{"formula": "beta-Si3N4", "sg": "P63/m", "case": "N self-interstitial, charge 0, spin 1/2, about Cs symmetry, nucleus: Si with 4 N at 1.72 to 1.74 Å, 4.25 Å from the atom with the most spin, mean of 2 alike", "xc": "PBEsol on HSE06 geometries", "net spin on the atom (in its Voronoi cell) [electrons]": 0.003}
{"formula": "H2O(ads) → OH(ads) + H(ads) on Mo(110) at an O precoverage of 8.0 nm⁻²", "case": "surface cell area 1.12 nm²", "xc": "harmonic transition-state theory on r²SCAN+rVV10//rev-vdW-DF2", "remark": "the same calculation in rev-vdW-DF2 missed its lab check on clean surfaces' barriers; the barrier may be too high, as the path starts above the reactants' lowest state", "log10 of the forward rate constant in s⁻¹ (200 °C)": 6.6, "log10 of the forward rate constant in s⁻¹ (300 °C)": 7.7, "log10 of the forward rate constant in s⁻¹ (400 °C)": 8.6, "log10 of the backward rate constant in s⁻¹ (300 °C, per site at unit coverages)": -1.5}